Calculated properties

[r2SCAN+D3(BJ)-ATM] Pd9TaCdMg [I4/mmm, no. 139] (remark: doubtful: it includes the strain energy of another functional's geometry): E_f = -0.46 eV atom⁻¹
[r2SCAN+D3(BJ)] lithium hexafluorosilicate [P321, no. 150]: E_f = -3.41 eV atom⁻¹; vs experiment: formation enthalpy -688.1 kcal/mol (298 K)
[hybrid DFT (HSE06)] InPd7Sb2As2 [C2/m, no. 12] (remark: doubtful: it includes the strain energy of another functional's geometry): E_f = -0.53 eV atom⁻¹
[DFT (r2SCAN)] GaCd2AgSe4 [I-42m, no. 121]: E_f = -0.65 eV atom⁻¹